compound	system	method	remark	result
splitting of adsorbed Ta(NH2)Br5 into adsorbed Ta(NH2)Br4 and one bromine adatom on the nitrogen-terminated (10-11) plane of epsilon-phase TaN	-	harmonic transition-state theory on optB88-vdW//rev-vdW-DF2	the same calculation in rev-vdW-DF2 missed its lab check on barriers; no saddle, as the path falls straight to the products; a reactant or product has no intact minimum; further bonds break past the saddle	log10(k_1/s⁻¹), forward step, T = 200 °C 12.0; log10(k_1/s⁻¹), forward step, T = 300 °C 12.1; log10(k_1/s⁻¹), forward step, T = 400 °C 12.1
dissociation of adsorbed BH2OC(CH3)(CHC(CH3)(O)) into acac* and BH2* on Ru(10-15)	acac: acetylacetonate	harmonic transition-state theory on rev-vdW-DF2	this method missed its lab check on barriers	log10(k_1/s⁻¹), forward step, T = 200 °C 6.7; log10(k_1/s⁻¹), forward step, T = 300 °C 8.0; log10(k_1/s⁻¹), forward step, T = 400 °C 8.9; log10 of the reverse rate constant in s⁻¹ at 300 °C, per site at unit coverages 4.3; log10 of the reactive uptake coefficient per gas-surface collision at T = 300 °C 0.0
Al(CH3)2_ads + MoF6_ads → Al(CH3)2F_ads + MoF5_ads over Mo(111)	-	harmonic transition-state theory on rev-vdW-DF2	this method missed its lab check on barriers; a lower minimum lies just before the saddle	log10 of the forward rate constant in s⁻¹ at 200 °C, per site at unit coverages 13.0; log10 of the forward rate constant in s⁻¹ at 300 °C, per site at unit coverages 13.1; log10 of the forward rate constant in s⁻¹ at 400 °C, per site at unit coverages 13.1
reaction Ti(CH3CH(CH3)O)4(NH)* → Ti(CH3CH(CH3)O)4* + NH* on N/Ti-terminated TiN(100)	-	harmonic transition-state theory on optB88-vdW//rev-vdW-DF2	the same calculation in rev-vdW-DF2 missed its lab check on barriers; the barrier may be too low, as DFT didn't follow the whole path	log10(k_1/s⁻¹), forward step, T = 200 °C -5.4; log10(k_1/s⁻¹), forward step, T = 300 °C -2.3; log10(k_1/s⁻¹), forward step, T = 400 °C -0.1; log10 of the reverse rate constant in s⁻¹ at 300 °C, per site at unit coverages 2.8
dissociation of Mo(HI)(NH)* into Mo(NH)* and HI* on Mo/N-terminated β-Mo2N(001)	-	harmonic transition-state theory on optB88-vdW//rev-vdW-DF2	the same calculation in rev-vdW-DF2 missed its lab check on barriers	log10(k_1/s⁻¹), forward step, T = 200 °C 9.2; log10(k_1/s⁻¹), forward step, T = 300 °C 9.9; log10(k_1/s⁻¹), forward step, T = 400 °C 10.3
decomposition of adsorbed SiBrCl3 to adsorbed SiCl3 and adsorbed Br on silicon-terminated TiSi(210) (indexed with b < c < a)	-	harmonic transition-state theory on rev-vdW-DF2	this method missed its lab check on barriers	log10(k_1/s⁻¹), forward step, T = 200 °C 9.4; log10(k_1/s⁻¹), forward step, T = 300 °C 10.0; log10(k_1/s⁻¹), forward step, T = 400 °C 10.3; log10 of the reverse rate constant in s⁻¹ at 300 °C, per site at unit coverages -5.8; log10 of the reactive uptake coefficient per gas-surface collision at T = 300 °C -1.2
reaction AlH3(N(CH3)3)* → AlH3* + N(CH3)3* on Al/Sc-terminated Al3Sc(111) precovered with 10.3 Sc per nm²	periodic surface cell of 1.16 square nanometres	harmonic transition-state theory on rev-vdW-DF2	this method missed its lab check on clean surfaces' barriers; it may split as it lands; may be too fast, as any rise to the separated fragments isn't counted; further bonds break past the saddle	log10(k_1/s⁻¹), forward step, T = 200 °C 8.7; log10(k_1/s⁻¹), forward step, T = 300 °C 9.6; log10(k_1/s⁻¹), forward step, T = 400 °C 10.3
the reaction Al(CH3CH(CH2)CH3)* → Al* + CH3CH(CH2)CH3* on Al/Co-terminated CoAl(110)	-	harmonic transition-state theory on optB88-vdW//rev-vdW-DF2	the same calculation in rev-vdW-DF2 missed its lab check on barriers	log10(k_1/s⁻¹), forward step, T = 200 °C -2.5; log10(k_1/s⁻¹), forward step, T = 300 °C 0.0; log10(k_1/s⁻¹), forward step, T = 400 °C 1.8; log10 of the reverse rate constant in s⁻¹ at 300 °C, per site at unit coverages 5.9
the reaction CHCCHCHC* → CCHCHC* + CH* on Si-terminated NbSi2(10-12)	-	harmonic transition-state theory on rev-vdW-DF2	this method missed its lab check on barriers; the saddle has no imaginary mode on a rigid slab; the barrier may be too low, as DFT didn't follow the whole path	log10(k_1/s⁻¹), forward step, T = 200 °C -2.1; log10(k_1/s⁻¹), forward step, T = 300 °C 0.6; log10(k_1/s⁻¹), forward step, T = 400 °C 2.4; log10 of the reverse rate constant in s⁻¹ at 300 °C, per site at unit coverages -2.6
CH2CH* dissociation to CH2* + CH* on Si-terminated TiSi2 (C54) (111)	-	harmonic transition-state theory on rev-vdW-DF2	this method missed its lab check on barriers	log10(k_1/s⁻¹), forward step, T = 200 °C 2.4; log10(k_1/s⁻¹), forward step, T = 300 °C 4.3; log10(k_1/s⁻¹), forward step, T = 400 °C 5.6; log10 of the reverse rate constant in s⁻¹ at 300 °C, per site at unit coverages 5.4
the reaction SiC* → C* + Si* on Si-terminated PtSi(011) (axes b < a < c)	-	harmonic transition-state theory on r2SCAN+rVV10//rev-vdW-DF2	the same calculation in rev-vdW-DF2 missed its lab check on barriers	log10(k_1/s⁻¹), forward step, T = 200 °C 0.2; log10(k_1/s⁻¹), forward step, T = 300 °C 2.5; log10(k_1/s⁻¹), forward step, T = 400 °C 4.1; log10 of the reverse rate constant in s⁻¹ at 300 °C, per site at unit coverages 7.4
CH3CH(CH3)NCH* → CH3CH(CH3)N* + CH* on Al/Ni-terminated NiAl(110)	-	harmonic transition-state theory on RPBE//rev-vdW-DF2	-	log10(k_1/s⁻¹), forward step, T = 200 °C 0.9; log10(k_1/s⁻¹), forward step, T = 300 °C 3.0; log10(k_1/s⁻¹), forward step, T = 400 °C 4.5; log10 of the reverse rate constant in s⁻¹ at 300 °C, per site at unit coverages 1.1
ligand dissociation step Al(N(CH3)2)F_ads → AlF_ads + N(CH3)2_ads on the Al-terminated Al3Ti(110) slab	-	harmonic transition-state theory on optB88-vdW//rev-vdW-DF2	the same calculation in rev-vdW-DF2 missed its lab check on barriers	log10(k_1/s⁻¹), forward step, T = 200 °C 3.5; log10(k_1/s⁻¹), forward step, T = 300 °C 5.2; log10(k_1/s⁻¹), forward step, T = 400 °C 6.4; log10 of the reverse rate constant in s⁻¹ at 300 °C, per site at unit coverages 8.6
scission of AlH2Cl* into AlH2* and Cl* on γ-TiAl(110) terminated by Al	-	harmonic transition-state theory on r2SCAN+rVV10//rev-vdW-DF2	the same calculation in rev-vdW-DF2 missed its lab check on barriers; a bond is so stretched that an adsorbate may be little more than its pieces; the slab's lower magnetic state isn't used	log10(k_1/s⁻¹), forward step, T = 200 °C 6.2; log10(k_1/s⁻¹), forward step, T = 300 °C 7.3; log10(k_1/s⁻¹), forward step, T = 400 °C 8.1
reaction Ir(MeCp)(chd)* + O* → Ir(cyclo[C(CH2)CHCHCHCH])(chd)* + OH* on Ir(111)	chd: 1,3-cyclohexadiene	harmonic transition-state theory on RPBE//rev-vdW-DF2	-	log10 of the forward rate constant in s⁻¹ at 200 °C, per site at unit coverages 2.2; log10 of the forward rate constant in s⁻¹ at 300 °C, per site at unit coverages 4.1; log10 of the forward rate constant in s⁻¹ at 400 °C, per site at unit coverages 5.4; log10 of the reverse rate constant in s⁻¹ at 300 °C, per site at unit coverages -7.7
CH2CH dissociation into CH2 and CH on the Ni-terminated (100) surface of δ-Ni2Si (lattice axes b < a < c)	-	harmonic transition-state theory on optB88-vdW//rev-vdW-DF2	the same calculation in rev-vdW-DF2 missed its lab check on barriers	log10(k_1/s⁻¹), forward step, T = 200 °C -1.1; log10(k_1/s⁻¹), forward step, T = 300 °C 1.3; log10(k_1/s⁻¹), forward step, T = 400 °C 3.1; log10 of the reverse rate constant in s⁻¹ at 300 °C, per site at unit coverages 7.9
O-transfer step from adsorbed COOH to the Cu(111) surface, COOH* → COH* + O*	-	harmonic transition-state theory on optB88-vdW//rev-vdW-DF2	the same calculation in rev-vdW-DF2 missed its lab check on barriers; probably too high; only an estimate, as no saddle converged	log10(k_1/s⁻¹), forward step, T = 200 °C -7.8; log10(k_1/s⁻¹), forward step, T = 300 °C -4.0; log10(k_1/s⁻¹), forward step, T = 400 °C -1.3; log10 of the reverse rate constant in s⁻¹ at 300 °C, per site at unit coverages 8.2
CH3C(O)CHC(CH2)O ligand transfer from adsorbed Rh(CH3C(O)CHC(CH2)O)(acac) to the Rh(211) surface leaving adsorbed Rh(acac)	acac: acetylacetonate	harmonic transition-state theory on RPBE//rev-vdW-DF2	-	log10(k_1/s⁻¹), forward step, T = 200 °C 1.9; log10(k_1/s⁻¹), forward step, T = 300 °C 3.7; log10(k_1/s⁻¹), forward step, T = 400 °C 4.9; log10 of the reverse rate constant in s⁻¹ at 300 °C, per site at unit coverages 1.3
H loss from cyclo[CH2CH2CH2CHCH]* to the surface, giving cyclo[CH2CH2CHCHCH]* + H*, on Al/Rh-terminated RhAl(110)	-	harmonic transition-state theory on r2SCAN+rVV10//rev-vdW-DF2	the same calculation in rev-vdW-DF2 missed its lab check on barriers	log10(k_1/s⁻¹), forward step, T = 200 °C 5.9; log10(k_1/s⁻¹), forward step, T = 300 °C 7.2; log10(k_1/s⁻¹), forward step, T = 400 °C 8.2; log10 of the reverse rate constant in s⁻¹ at 300 °C, per site at unit coverages 6.8; log10 of the reactive uptake coefficient per gas-surface collision at T = 300 °C 0.0
dissociation of adsorbed NO into adsorbed N and O on Al-terminated Al3Ta(110)	-	harmonic transition-state theory on RPBE//rev-vdW-DF2	-	log10(k_1/s⁻¹), forward step, T = 200 °C 9.9; log10(k_1/s⁻¹), forward step, T = 300 °C 10.4; log10(k_1/s⁻¹), forward step, T = 400 °C 10.8; log10 of the reverse rate constant in s⁻¹ at 300 °C, per site at unit coverages -15.7
Cl-transfer step from adsorbed Al(CH3)Cl to the Co(0001) surface, Al(CH3)Cl* → Al(CH3)* + Cl*	-	harmonic transition-state theory on r2SCAN+rVV10//rev-vdW-DF2	the same calculation in rev-vdW-DF2 missed its lab check on barriers	log10(k_1/s⁻¹), forward step, T = 200 °C 12.1; log10(k_1/s⁻¹), forward step, T = 300 °C 12.1; log10(k_1/s⁻¹), forward step, T = 400 °C 12.1; log10 of the reverse rate constant in s⁻¹ at 300 °C, per site at unit coverages 8.5
C2H4(a) → CH2CH(a) + H(a) on the Si-terminated (111) face of NiSi2	-	harmonic transition-state theory on optB88-vdW//rev-vdW-DF2	the same calculation in rev-vdW-DF2 missed its lab check on barriers	log10(k_1/s⁻¹), forward step, T = 200 °C -1.1; log10(k_1/s⁻¹), forward step, T = 300 °C 1.3; log10(k_1/s⁻¹), forward step, T = 400 °C 3.0; log10 of the reverse rate constant in s⁻¹ at 300 °C, per site at unit coverages 2.8; log10 of the reactive uptake coefficient per gas-surface collision at T = 300 °C -6.0
the reaction SiClN(CH3)2* → SiN(CH3)2* + Cl* on Ni/Si-terminated NiSi(111)	-	harmonic transition-state theory on RPBE//rev-vdW-DF2	the surface itself rearranges	log10(k_1/s⁻¹), forward step, T = 200 °C 5.7; log10(k_1/s⁻¹), forward step, T = 300 °C 7.0; log10(k_1/s⁻¹), forward step, T = 400 °C 7.8
the reaction CH3CCH* → CH3CC* + H* on Sc/Si-terminated ScSi(010) (axes c < a < b)	-	harmonic transition-state theory on r2SCAN+rVV10//rev-vdW-DF2	the same calculation in rev-vdW-DF2 missed its lab check on barriers	log10(k_1/s⁻¹), forward step, T = 200 °C 6.7; log10(k_1/s⁻¹), forward step, T = 300 °C 8.0; log10(k_1/s⁻¹), forward step, T = 400 °C 9.0; log10 of the reverse rate constant in s⁻¹ at 300 °C, per site at unit coverages 5.6; log10 of the reactive uptake coefficient per gas-surface collision at T = 300 °C 0.0